Simulation summary

wurtzite-phase ZnO (10-10), bare prior to replacing O with 2 F (0.7 per square nanometre), recoil ejection of ZnF from the surface, ZnF (bridging ligands included) given a 8.314 eV kick normal to and out of the surface, 2 Zn-O, 1 Zn-F and 1 F-Zn bonds to the surface, Zn lying 1.36 Å below the top atom, 1.34 nm² lateral cell, 0 K, one MD run / r²SCAN molecular dynamics / ZnF displacement along the outward normal at t = 13.54 fs 0.570 angstrom / ZnF displacement along the outward normal at t = 24.92 fs 1.01 angstrom / ZnF displacement along the outward normal at t = 40.88 fs 1.52 angstrom / ZnF displacement along the outward normal at t = 62.09 fs 2.06 angstrom / ZnF displacement along the outward normal at t = 88.87 fs 2.53 angstrom / ZnF displacement along the outward normal at t = 124.86 fs 3.02 angstrom